| crystal | case | method | remark | result |
|---|---|---|---|---|
| amorphous In-Ga-Zn oxide (In:Ga:Zn = 10:1:1) | O atom (bonded to 3 In; 2.78 Å from the defect) at interstitial H (charge -1; as H on metal; nearest metals In at 1.8 Å, In at 1.8 Å, In at 3.2 Å, In at 3.3 Å and In at 3.5 Å) | HSE06 on r2SCAN geometries | such values missed their lab check; a learned potential made the glass; usually not the lowest form at this charge; includes a lasting rearrangement of the glass | ¹⁷O C_Q 3.72 MHz |
| gas-phase reaction TiF(OH)$_{3}$⁻ → Ti(OH)$_{3}$⁻ + F | - | ωB97M-V//ωB97X-D3(BJ) | not checked against measurements | dissociation energy at 0 K 6.22 eV |
| V,N-codoped polar orthorhombic HfO$_{2}$ (Pca2₁) with V on 6.25% of cation sites and N on 3.12% of anion sites | zero stress, one Hf$_{30}$V$_{2}$O$_{62}$N$_{2}$ SQS supercell, coherent switching path through the t-phase | DFT-PBEsol | the same calculation in r2SCAN+rVV10 missed its lab check; real films switch at far lower fields | E$_{c}$ (intrinsic, max. path slope, forward) 13.3 MV/cm; intrinsic switching field from the maximum slope of the energy path, backward 20.2 MV/cm |
| O vacancy near the interface of SiO$_{2}$ on Si$_{0.5}$Ge$_{0.5}$(001) at the in-plane lattice constant of Si | layer: amorphous SiO$_{2}$, distance from interface 2: 2.1 Å, bonded atoms: 2 Si | DFT-HSE06 | one site in one model; the defect moves or rebonds away from this site | total spin moment in charge state +2 0.00 μB; d(Si–Si), shortest across the vacancy in the +2 charge state 4.83 angstrom |
| hydroxylated w-ZnO(0001) with a bridging OH coverage of 5.6 nm⁻² | surface Zn atom (bonded to 4 O; 1.3 Å below the adsorbate-free surface's top heavy atom; one of 2 alike) beside the adsorbed product of the step O-H* + AlCl3 → O-AlCl2* + HCl, surface coverage 0.92 nm⁻² | r2SCAN ΔSCF on r2SCAN+rVV10 geometries | its lab check passed, but had no case like this; the slab has an unscreened polarization field; the product may have lower forms | Zn 2p3/2 core-level shift from the substrate line (final-state part only) 0.22 eV |
| P-doped wurtzite AlN (4.17% anion substitution) | Al$_{48}$P$_{2}$N$_{46}$ supercell, cell shape and volume relaxed to zero stress | DFT-r2SCAN | the same calculation in r2SCAN+rVV10 missed its lab check | in-plane optical dielectric constant (perpendicular to c) 4.38; out-of-plane optical dielectric constant (parallel to c) 4.63 |
| free-standing (011) slab of polar orthorhombic (Pca21) Hf$_{0.5}$Zr$_{0.5}$O$_{2}$ with 6 cation layers | polar c axis, layer-by-layer Hf/Zr ordering, coverage of 3 H$_{2}$O on each face with 1 H⁺ relocated from the positive to the negative face, both per 37 Å² | r2SCAN+rVV10 | not checked against measurements; some molecules are loosely bound and turn easily; sensitive to the arrangement of H; the k-mesh can miss a band edge | IE (positive polar face) 6.50 eV; E$_{vac}$ − E$_{VBM}$ at the negative polar surface 6.80 eV; depth of the conduction band minimum below the vacuum level of the positive polar face 1.76 eV; electron affinity (negative polarization face) 2.05 eV; calculated band gap (counting any surface states) 4.74 eV |
| zircon-type hafnium(IV) silicate | germanium dopant on a hafnium site (GeHf), charge -1, spin 1/2, about C2v symmetry, nucleus: O with 1 Si at 1.63 Å, 1 Ge at 2.07 Å and 1 Hf at 2.23 Å, 2.07 Å from the atom with the most spin, mean of 2 alike | DFT-HSE06 | this charge is never the stable one | ¹⁷O isotropic hyperfine coupling constant -103 MHz; axial component of the ¹⁷O hyperfine tensor, (A∥ − A$_{iso}$)/2 -12.7 MHz; net unpaired spin inside the atomic Voronoi polyhedron 0.082 electrons; PAW-sphere s spin population of the atom 0.012 electrons; atomic p spin population ρ$_{p}$ (PAW sphere) 0.064 electrons |
| reaction SiH$_{4}$* + F* → SiH$_{3}$* + HF* on Mo(110) precovered with 10.7 F per nm² | lateral cell area: 1.12 nm² | harmonic transition-state theory on optB88-vdW//rev-vdW-DF2 | the same calculation in rev-vdW-DF2 missed its lab check on clean surfaces' barriers; an adsorbed state may be short-lived; the layer rearranges into a higher form than its reference, and a lower one may exist; the layer has a lower arrangement that the search missed; the barrier may be too high, as the path starts above the reactants' lowest state; only an estimate, as no saddle converged | common logarithm of the rate constant of the back reaction in s⁻¹ per site, at 300 °C and unit coverages 0.5 |
| adsorbate-free Cu(111) | Cl atom (bonded to 3 Cu of the surface) of reacted Si2Cl6 (split into Cl5Si2 (on Cu) and Cl (on Cu)), surface coverage 1.14 nm⁻² | PBEsol ΔSCF on r2SCAN+rVV10 geometries | its lab check passed, but had no case like this; other products may be lower | Cl 2p3/2 XPS peak position on a Fermi-referenced binding-energy scale calibrated with one measured line 198.36 eV |
| substitutional S on the Al site at the Σ7(321)[$\bar{1}$11] symmetric tilt grain boundary in CsCl-type NiAl | solute coverage 3.26 atoms/nm² | PBEsol + Landauer transport | the same calculation in r2SCAN missed its lab check on pure metals' clean boundaries; the solute changed the boundary's structure; may not be converged | Δγ$_{GB}$ (specific resistance change from the clean GB) 0.019 fΩ m²; RA 0.729 fΩ m²; R̄ 43.3 %; area-normalised Landauer conductance, G/A 0.5948 ×10¹⁵ S/m² |
| gaseous GeH2F2 | name: difluorogermane | binary-encounter-Bethe (BEB) theory on Hartree-Fock orbitals with an ωB97M-V threshold | not checked against measurements | Maxwell-averaged electron ionisation rate coefficient ⟨σv⟩ at T$_{e}$ = 2 eV 2.5e-17 m³/s; Maxwell-averaged electron ionisation rate coefficient ⟨σv⟩ at T$_{e}$ = 3 eV 3.4e-16 m³/s; Maxwell-averaged electron ionisation rate coefficient ⟨σv⟩ at T$_{e}$ = 5 eV 3.4e-15 m³/s; Maxwell-averaged electron ionisation rate coefficient ⟨σv⟩ at T$_{e}$ = 10 eV 2.5e-14 m³/s |